| crystal | symmetry | functional | heat of formation [eV/atom] | observed |
|---|---|---|---|---|
| calcium hafnate | R3c | r2SCAN | -3.64 | CaHfO3 (Pnma): formation enthalpy -425.1 kcal/mol (298 K) |
| IrBeB₃ | Pmn2₁ | PBEsol | -0.19 | - |